Compound  Case  Functional  Remark  Result
Ta_W–H_ad complex in free-standing monolayer 2H-WSe2  -  HSE06  the same atoms are lower as another defect; such sites, shapes and spins missed their lab check  total magnetic moment (spin only) in charge state 0 0.0 Bohr magnetons; nearest-neighbour Ta–H distance in charge state 0 1.89 angstrom; Bader (QTAIM) charge of the Ta atom, q = 0 1.59 e; nearest-neighbour H–Se distance in charge state 0 1.69 angstrom; Bader (QTAIM) charge of the H atom, q = 0 -0.08 e; total magnetic moment (spin only) in charge state -1 1 Bohr magnetons
aqueous cleavage of the Si-Si bond of SiH3-SiH3 (a cluster model of silicon) by HO2⁻ (keeping its O-O bond)  3 additional explicit H₂O, etchant at 1 mol L⁻¹, associative reaction path  ωB97M-V/C-PCM//B3LYP-D4  this method missed its lab check  Gibbs free energy of association of the separated reactants into the reactant complex at 25 °C 23.0 kJ mol⁻¹; G_rel of the 1st TS (forming Si–O bond, 25 °C, zero at separated reactants) 22.7 kJ mol⁻¹; Gibbs free energy at 25 °C of adduct intermediate Int1 referenced to the infinitely separated reactants 14.7 kJ mol⁻¹; Gibbs free energy of the second intermediate (bond cleaved, new group on the central atom) relative to the separated reactants at 25 °C 34.6 kJ mol⁻¹; Gibbs free energy of TS3 (2 H transfers) relative to the separated reactants at 25 °C 48.3 kJ mol⁻¹; Gibbs free energy of the product complex relative to the separated reactants at 25 °C -68.2 kJ mol⁻¹